Computed values

r²SCAN+rVV10 with HSE06 band edges predicts that Fm-3m Co2FeAl(110) on Fd-3m La2Hf2O7(110) (remark: this method failed a lab check: a barrier's change between two metals on one substrate) has an n-type SBH of 2.61 eV and a p-type SBH of 3.29 eV.